{"formula": "InAlS2", "sg": "Ima2", "case": "(010) surface, 9.0 Å film", "xc": "mBEEF", "IP [eV]": 5.90}
{"formula": "ordered In0.25Ga0.75Se", "sg": "P2/m, monoclinic", "case": "nanosheet, 1-layer", "xc": "PBEsol+D3(BJ)", "remark": "doubtful", "IP [eV]": 5.78}
{"formula": "CdPb2I6", "sg": "P-31m, trigonal", "case": "nanosheet, 1-layer", "xc": "TASK", "IP [eV]": 6.71}
{"formula": "K5HBr4", "sg": "I4/mmm", "case": "(100) surface, 9.2 Å film", "xc": "HSE06", "IP [eV]": 5.10}
{"formula": "(11-20)-oriented ordered Sc0.5In0.5N surface", "sg": "P3m1, trigonal", "case": "5.3 Å thick", "xc": "GGA-PBEsol", "IP [eV]": 4.49}
{"formula": "(001)-oriented Na3BrI2 surface", "sg": "Immm, orthorhombic", "case": "13.3 Å thick", "xc": "rSCAN", "IP [eV]": 6.08}
{"formula": "(110)-oriented Ca2Ge3O8 surface", "sg": "C2/m, monoclinic", "case": "5.1 Å thick", "xc": "HISS", "IP [eV]": 8.74}
{"formula": "(100)-oriented CaRbCsCl4 surface", "sg": "I4mm, tetragonal", "case": "8.0 Å thick", "xc": "HSE06", "IP [eV]": 6.80}
{"formula": "(100)-oriented NaBGeO4 surface", "sg": "I-4, tetragonal", "case": "9.6 Å thick", "xc": "HSEsol+SOC", "IP [eV]": 7.47}
{"formula": "Cs2ThI6", "sg": "Fm-3m", "case": "(111) surface, 20.6 Å film", "xc": "GGA-PBEsol", "IP [eV]": 5.83}
{"formula": "In2GaTeSe2", "case": "sheet", "xc": "N12", "remark": "doubtful", "IP [eV]": 5.20}
{"formula": "CsCuF3", "sg": "P4/mbm", "case": "(100) surface, 6.4 Å film", "xc": "r2SCAN+rVV10", "IP [eV]": 6.38}